Simulation summary

4H-SiC [P63mc], Hf on Si's site, 4H polytype, quasi-cubic (k) Si site, neutral, averaged over directions; r2SCAN + T-matrix and Boltzmann transport (remark: this method missed its lab check); phonon thermal conductivity at room temperature and a defect density of 1 × 10¹⁷ cm⁻³ 422 W/(m·K); lattice thermal conductivity (LTC) with 1 × 10^18 defects/cm^3 at room temperature 387 W/(m·K); phononic thermal conductivity at room temperature with 1 × 10¹⁹ defects per cubic centimetre 289 W/(m·K); phononic thermal conductivity at room temperature with 1 × 10²⁰ defects per cubic centimeter 134 W/(m·K)
alpha-Al2O3 [R-3c], interstitial As, charge +3, no free-carrier scattering, 1e20 defects/cm³; HSE06 (partly with r2SCAN force constants) + T-matrix and Boltzmann transport (remark: the same calculation in r2SCAN missed its lab check on dopants that give free carriers; the defect's scattering is probably a little low); lattice thermal conductivity perpendicular to the c axis at room temperature 24.2 W/(m·K); phonon thermal conductivity parallel to the c-axis at room temperature 25.3 W/(m·K)
C [Fd-3m, no. 227], interstitial boron atom (B_i), charge +1, no free-carrier scattering; r2SCAN + T-matrix and Boltzmann transport (remark: this method missed its lab check on dopants that give free carriers); phonon thermal conductivity at room temperature and a defect density of 1 × 10¹⁷ cm⁻³ 2320 W/(m·K); lattice thermal conductivity (LTC) with 1 × 10^18 defects/cm^3 at room temperature 2160 W/(m·K); phononic thermal conductivity at room temperature with 1 × 10¹⁹ defects per cubic centimetre 1430 W/(m·K); phononic thermal conductivity at room temperature with 1 × 10²⁰ defects per cubic centimeter 563 W/(m·K)
ZnInGaO4 [R3m, no. 160], tungsten replacing zinc (W_Zn), ordered model, charge +4, no free-carrier scattering, 1e20 defects/cm³, averaged over directions; PBEsol (partly with r2SCAN force constants) + T-matrix and Boltzmann transport (remark: the same calculation in r2SCAN missed its lab check on dopants that give free carriers; the defect's scattering is probably a little low; the real, disordered material conducts heat much less well); phonon thermal conductivity at room temperature with mean free paths limited to 20 nm by boundary scattering 3.78 W/(m·K); phonon thermal conductivity at room temperature with mean free paths limited to 100 nm by boundary scattering 5.66 W/(m·K); phonon thermal conductivity at room temperature with mean free paths limited to 1000 nm by boundary scattering 9.24 W/(m·K)
AlN, carbon replacing nitrogen (C_N), charge -1, no free-carrier scattering, averaged over directions; PBEsol (partly with r2SCAN force constants) + T-matrix and Boltzmann transport (remark: the same calculation in r2SCAN missed its lab check on dopants that give free carriers; the defect's scattering is probably a little low; the change in the bonds probably reaches beyond the atoms calculated); phonon thermal conductivity at room temperature and a defect density of 1 × 10¹⁷ cm⁻³ 313 W/(m·K); lattice thermal conductivity (LTC) with 1 × 10^18 defects/cm^3 at room temperature 312 W/(m·K); phononic thermal conductivity at room temperature with 1 × 10¹⁹ defects per cubic centimetre 307 W/(m·K); phononic thermal conductivity at room temperature with 1 × 10²⁰ defects per cubic centimeter 270 W/(m·K); lattice part of the thermal conductivity at room temperature with 1 × 10²¹ defects per cm³ 159 W/(m·K)